Calculated properties

r2SCAN+U predicts that NiAl3O4(OH)4 in Pmn21 has a K0 of 147 GPa. r²SCAN predicts that BaSr6Ga4HfTa4O24 in R3 has a calculated density of 7.32 g/cm3, a ΔE vs. competing phases of 53 meV/atom and a cohesive energy of 6.26 eV/atom.